Calculations on a neutral Zr vacancy (site 2 of 2) in HfZr3O8 in Pmm2 (24-atom cell, from the pure elements) with MACE-MPA-0 (machine-learned potential) yield a formation enthalpy of 15.16 eV.
Calculations on an orthorhombic PdNbSi(001) slab in No. 62 (3.7 Å thick film) with DFT (PBEsol) yield a surface energy σ of 2.36 J/m².